Simulation summary

With SevenNet-0 (machine-learned potential), we obtain for Ta$_5$Nb$_4$Pd (110) (P4/mmm) (9.3 Å thick layer) a γ$_{surf}$ of 2.2 J m⁻². Calculations on CaMg$_2$AsSb (11$\bar{2}$0) (P3m1) (13.5 Å thick layer) with r²SCAN+rVV10 (remark: doubtful: it includes the strain energy of another functional's geometry) yield a γ$_{surf}$ of 0.9 J m⁻². Calculations on α-BaCu$_2$S$_2$ (001) (5.1 Å thick layer) with SevenNet-l3i5+D3(BJ) (machine-learned potential) yield a γ$_{surf}$ of 0.8 J m⁻². Calculations on Cs$_2$HgBr (001) (Cmcm) (7.7 Å thick layer) with HSE06 (remark: doubtful: it includes the strain energy of another functional's geometry) yield a γ$_{surf}$ of 0.1 J m⁻². Calculations on IrPt (001) (I4$_1$/amd) (11.6 Å thick layer) with HSE06 (remark: doubtful: it includes the strain energy of another functional's geometry) yield a γ$_{surf}$ of 2.7 J m⁻². With PET-OMat-S (machine-learned potential), we obtain for the (100) surface of Pt8Al (I4/mmm) (8.3 Å film) a γ$_{surf}$ of 2.0 J m⁻². Calculations on Zr$_2$BiO$_2$ (101) (I4/mmm) (7.1 Å thick layer) with HSE06 (remark: doubtful: it includes the strain energy of another functional's geometry) yield a γ$_{surf}$ of 1.0 J m⁻². With HSEsol, we obtain for Ti$_4$Ga$_5$Sn (110) (P4/m) (4.5 Å thick layer) (remark: doubtful: it includes the strain energy of another functional's geometry) a γ$_{surf}$ of 2.2 J m⁻².